Computed values

| crystal | symmetry | system | functional | remark | axial ⁶¹Ni hyperfine coupling b (A∥ = a + 2b) [MHz] |
|---|---|---|---|---|---|
| MgO | Fm-3m | Ni on Mg's site, charge +1, spin 1/2, about D4h symmetry, nucleus: Ni with 6 O at 1.94 to 2.13 Å, part of the defect and with the most spin | DD-PBE0 on HSE06 geometries | transition-metal guests' couplings missed their lab check; the orbital term is left out, and may be large | -68.7 |